Simulation summary

| Compound | Symmetry | Case | Method | Result |
|---|---|---|---|---|
| Bi2Sc2La2P | I4/mmm, no. 139 | - | PBEsol | volume 28 Å³ per atom |
| Al4InY5 | P4/mmm, no. 123 | - | r2SCAN | density of states within about 0.2 eV of the Fermi level 0.336 states/eV per atom |
| MnTaTi2 (110) | P4/mmm, no. 123 | slab thickness = 16.8 Å | optB88-vdW | work function 4.7 eV |
| PdCs2I2Cl4 (100) | I4/mmm, no. 139 | slab thickness = 12.1 Å | HSE06 | calculated band gap 1.9 eV |